{"formula": "Au₂MgO₄", "sg": "C2/c, #15", "case": "neutral Au vacancy, 28-atom supercell", "xc": "HSE06", "computed max. energy gap near EF [eV]": 0.766, "computed electronic gap between occupied and empty levels [eV]": 0.766, "net μ_spin per cell [Bohr magnetons]": 3, "max. atomic spin moment ms [Bohr magnetons]": 0.804}
{"formula": "EuIn2Ir4Ge4", "sg": "I-42m", "case": "(001) surface, 8.7 Å film", "xc": "PBEsol", "magnetization M [μB per atom]": 0.63}